* ZnSiCS in R3m, (11-20) surface, 8.2 Å film: PET-OMat-S (machine-learned potential) specific surface energy 0.73 J/m²
* W, (110) film, about 11 Å thick, with Mo for the outermost W: GGA-PBE electronic density of states near the Fermi level (within about 0.2 eV) 0.777 states/eV per atom
* Ga3Bi3Al2O12 in #146: r²SCAN electron effective mass m* 1.66 mₑ
* ordered In0.5Sc0.5N in #59: WC m_h* (harmonic average over directions) 0.563 mₑ
* ordered LiMg0.5Cd0.5 in #225, (110) surface, 11.8 Å film: GGA-PBE mean nearest-neighbour (NN) spacing 2.862 Å, z_max − z_min of the slab's atomic positions 9.972 Å, shortest interatomic distance 2.806 Å
* In4GaAlP6 in #1, lead on the indium site (Pb_In) (site 1 of 4), 1 in 16: GGA-PBEsol (remark: doubtful) substitution energy E_sub 1.54 eV
* Mg3CdZn2S6 in #5: GGA-PBEsol longitudinal sound speed in the polycrystalline material 5.385 km/s, shear sound speed (polycrystalline) 2.592 km/s, Debye temperature derived from elastic moduli 310.9 K
* NiAs-type RhBi in P63/mmc, (10-10) surface, 3.6 Å film: GGA-PBE work function φ 4.52 eV
* C40 tantalum disilicide, (0001) surface, 6.6 Å film: r²SCAN work function φ 4.20 eV [experiment: TaSi2 (P6222): work function = 4.71 eV (298 K)]
* SnTaVS6 in P312, sheet, 1 layer: LDA work function φ 5.82 eV
* ordered AlP0.5Sb0.5 in #156, (11-20) surface, 8.2 Å film: HSE06@PBE calculated direct gap E_g,dir 1.826 eV
* cubic boron nitride, (110) surface, 8.9 Å film: PET-OMAD-S (machine-learned potential) specific surface energy 3.05 J/m²
* ordered Mg0.75Zn0.25O in #123, (110) surface, 8.5 Å film: GGA-PBEsol electron affinity (EA) 2.40 eV
* GaF3 (gallium fluoride) in #167, cadmium on the gallium site (Cd_Ga), 1 in 8: GGA-PBE substitution energy E_sub 4.72 eV
* SnGeP4O14 in P1, Si substituting for P (site 3 of 4), 12.5% Si: GGA-PBE unit-cell edge length a 5.026 Å, b-axis length 6.852 Å, cell parameter along the c axis 8.532 Å, average distance from the dopant site to its 4 nearest neighbors 1.628 Å, relative change in volume per atom 1.899 %
* GaN (gallium nitride), neutral gallium self-interstitial (Ga_i), 36-atom cell: GGA-PBE maximum displacement of a host atom from its unrelaxed position 0.859 Å
* ordered Sc2Se0.5Te0.5S2, ultrathin sheet: GGA-PBE mean nearest-neighbour (NN) spacing 2.544 Å, thickness between the outermost atoms 6.440 Å, unit-cell edge length a 3.589 Å, b-axis length 14.10 Å, average bond length from Te to its 3 closest atoms 2.892 Å, average bond length from S to its 3 closest atoms 2.568 Å
* Fe (iron) in #139, neutral lattice vacancy (V_Fe), 32-atom cell: GGA-PBE average outward breathing displacement of the defect's nearest neighbours -0.017 Å, maximum displacement of a host atom from its unrelaxed position 0.039 Å
* VMoCo2Si2 in P-4m2: SCAN calculated bandgap energy 0.00 eV
* Ti2WSe3Te3, sheet: HSEsol calculated bandgap energy 0.00 eV
* Ni2CuSn in #63, (001) surface, 8.6 Å film: GGA-PBE mean nearest-neighbour (NN) spacing 2.562 Å, z_max − z_min of the slab's atomic positions 6.914 Å, shortest interatomic distance 2.520 Å
* ordered Ca0.5Sr0.5ZrO3 in #38: mBJ electron effective mass m* 0.97 mₑ
* MoSeS (molybdenum sulfide selenide) in #6, ultrathin sheet, 2 layers: PET-MAD-S 1.6+D3(BJ) (machine-learned potential) cleavage energy 0.48 J/m²
* GaAl2BN4 in #42, neutral antisite gallium on the aluminum sublattice (Ga_Al) (site 1 of 2), 32-atom cell, from the pure elements: GGA-PBE ΔE_f 1.86 eV
* K2TeO3 (potassium tellurite) in #147: SCAN electron effective mass m* 1.14 mₑ
* ordered TiNCl0.5Br0.5 in #25: r2SCAN+rVV10 calculated direct gap E_g,dir 0.886 eV
* ordered HfSiSe0.5S0.5 in #99: r²SCAN volume 17.7 A^3/atom
* α-lead(II) oxide, tin on the lead site (Sn_Pb), 1 in 16: r²SCAN (remark: doubtful: it includes the strain energy of another functional's geometry) substitution energy E_sub -0.30 eV
* ordered CoNiSi0.5Ge0.5 in #6: MACE-MPA-0 (machine-learned potential) formation energy -0.36 eV per atom
* orthorhombic rhodium germanide, (001) surface, 12.9 Å film: GGA-PBEsol work function φ 4.64 eV
* bcc indium, (110) surface, 16.2 Å film: GGA-PBE work function φ 3.91 eV [experiment: In (tetragonal, I4/mmm): work function = 4.12 eV]
* ordered Ge0.5Si0.5O2 in #65, (010) surface, 12.3 Å film: r²SCAN electron affinity (EA) 5.09 eV